Crystal, Symmetry, Case, Method, Remark, Result
Ag2TcBr6, R-3, "isolated sheet, 2L", optB88-vdW, -, density of electronic states g(E) within roughly 0.2 eV on either side of the Fermi level 1.150 states/eV per atom
Sn2SSe2Te(110), Imm2, film 16.3 angstroms in thickness, PBEsol, -, mean distance to the closest neighbouring atom 2.665 Å; separation of the film's two opposite outermost atomic planes 14.89 Å; minimum interatomic distance 2.465 Å
AlAs (aluminum arsenide), -, "Sn at the Al position (Sn_Al), x_Sn = 6.25%", PBEsol, "doubtful: the moment doesn't fit the electron count, so bands are partly filled on this k-mesh", net spin magnetisation per cell 0.704 μ_B; highest spin magnetic moment among all atomic sites 0.075 μ_B
Fe4As4TeSe3, P1, -, r²SCAN, doubtful, harmonic mean of the directional hole effective masses 1.881 mₑ